Compound; Symmetry; System; Method; Remark; Result
diffusion of the O vacancy along the Σ3 (112)[1-10] symmetric tilt grain boundary in rock-salt MgO; -; charge 0; HSE06; the same calculation in r2SCAN missed its lab check; "migration barrier Em, [1-10] direction 2.79 eV; migration barrier Em, [11-1] direction 2.79 eV"
Sn impurity at the coincidence-matched Mo(110)/bilayer-graphene heterointerface; -; one solute atom per 1.12 nm², matched at 16:22 surface cells, rotated by 6.2°, graphene strained by -0.1% and -2.6%; r2SCAN+rVV10; "not checked against measurements; an idealized interface, with no sites tried inside the graphene"; free-surface segregation energy from a substitutional site in bulk Mo (negative if bound) (solute on the graphene fracture surface) 2.35 eV
beta-trisilicon tetranitride; P6_3/m; v_N-Hf_Si, charge 0, spin 1/2, on the N site with 3 Si at a mean 1.73 Å, about Cs symmetry, nucleus: Hf with 4 N at 2.01 to 2.74 Å, part of the defect and with the most spin; PBEsol on HSE06 geometries; "hardly checked against measurements for such a metal; the orbital term is left out, and may be large; the isotropic part lacks core polarization"; "isotropic component of the ¹⁷⁷Hf hyperfine tensor -4.36 MHz; axial part (A∥ − A_iso)/2 of the ¹⁷⁷Hf hyperfine tensor 12.1 MHz"
baddeleyite (zirconium(IV) oxide); -; Si_Zr-F_O, charge 0, spin 1/2, on the O site with 4 Zr at a mean 2.21 Å, about C1 symmetry, nucleus: Si with 3 O at 1.66 to 1.68 Å, part of the defect and with the most spin; PBEsol on HSE06 geometries; "this charge is never the stable one; the isotropic part lacks core polarization"; "Si-29 contact hyperfine constant -1465 MHz; ²⁹Si dipolar hyperfine coupling T (A∥ = a_iso + 2T) -54.7 MHz"